DFT results

Q: What does HSE06 ΔSCF on r2SCAN geometries give for an In atom (with a share of the trapped electrons; neighbours O at 2.06, 2.15 and 2.16 Å; nearest metal In at 2.87 Å; 3.64 Å from the defect) at an O vacancy holding one H (charge -1; as H on metal; the missing O was bonded to 2 In and 1 Zn; nearest metals In at 2.0 Å, In at 2.1 Å, Zn at 2.4 Å, Ga at 2.8 Å and Ga at 2.9 Å) in amorphous form of InGaZnO4 (remark: not checked against measurements; a learned potential made the glass; metals trap two of the electrons, and in HSE06 such forms are almost never as stable as charge +1; without the cell's charged background, about 0.2 eV higher per unit of positive charge)?
A: The In 3d core-level binding energy shift relative to the In average in the defect-free film is -0.56 eV.